Simulation summary

VNb5Sn2 (No. 115), -0.8% biaxial strain parallel to (100) by GGA-PBEsol (remark: doubtful: the cells may differ in a second way, such as a distortion that only some of them made, so their differences needn't come from the stated change) → near-Fermi-level density of states (DOS, window half-width ≈ 0.2 eV) 1.364 states/eV per atom, strain energy -0.945 meV/atom, ⟨σ_∥⟩ (tension positive) -0.748 GPa
PbSnSe3 (Amm2) by TASK (remark: doubtful: the cells may differ in a second way, such as a distortion that only some of them made, so their differences needn't come from the stated change) → near-Fermi-level density of states (DOS, window half-width ≈ 0.2 eV) 0.164 states/eV per atom
Co4PtAl5 (P4/mmm), -1.6% biaxial strain in the (001) plane by GGA-PBEsol → near-Fermi-level density of states (DOS, window half-width ≈ 0.2 eV) 0.310 states/eV per atom, strain energy 5.462 meV/atom, ⟨σ_∥⟩ (tension positive) -4.755 GPa
Ga4Fe4N (No. 139) by GGA-PBEsol → near-Fermi-level density of states (DOS, window half-width ≈ 0.2 eV) 0.972 states/eV per atom, spin polarisation in the vicinity of the Fermi level -48.91 %, largest atomic spin magnetic moment 1.430 μB
RhNiZnGa (No. 216), +1.2% biaxial strain parallel to (110) by OFR2 → near-Fermi-level density of states (DOS, window half-width ≈ 0.2 eV) 0.502 states/eV per atom, average Fermi velocity 4.535 10⁵ m/s, strain energy 2.203 meV/atom, ⟨σ_∥⟩ (tension positive) 2.962 GPa
Ga4NAs2P (No. 160), at p = 7.5 GPa by mBEEF → near-Fermi-level density of states (DOS, window half-width ≈ 0.2 eV) 0.051 states/eV per atom
GdPdAl (P-62m) by HISS → near-Fermi-level density of states (DOS, window half-width ≈ 0.2 eV) 0.523 states/eV per atom, spin polarisation in the vicinity of the Fermi level 6.62 %, largest atomic spin magnetic moment 7.175 μB
FePt3B4 (No. 25), fixed FeNi3B4 cell by LDA → near-Fermi-level density of states (DOS, window half-width ≈ 0.2 eV) 0.311 states/eV per atom
Ti2W7 (No. 164) by MS0 → near-Fermi-level density of states (DOS, window half-width ≈ 0.2 eV) 0.727 states/eV per atom
Pd4Cu3Pb (No. 139), fixed Pd4Cu3Ge cell by r²SCAN → near-Fermi-level density of states (DOS, window half-width ≈ 0.2 eV) 0.282 states/eV per atom
Hf2TlC (P63/mmc) by HSE06 → near-Fermi-level density of states (DOS, window half-width ≈ 0.2 eV) 0.168 states/eV per atom
L12 VCo3 by LDA → near-Fermi-level density of states (DOS, window half-width ≈ 0.2 eV) 0.788 states/eV per atom, average Fermi velocity 2.985 10⁵ m/s
Ta7Ni (No. 139) by r²SCAN → near-Fermi-level density of states (DOS, window half-width ≈ 0.2 eV) 0.710 states/eV per atom
MoZn (I4/mmm) by r²SCAN → near-Fermi-level density of states (DOS, window half-width ≈ 0.2 eV) 0.338 states/eV per atom
Mg4Pt2PdIn (No. 166) by HISS → near-Fermi-level density of states (DOS, window half-width ≈ 0.2 eV) 0.271 states/eV per atom
Nb4TaC4 (I4/m) by r²SCAN-L → near-Fermi-level density of states (DOS, window half-width ≈ 0.2 eV) 0.354 states/eV per atom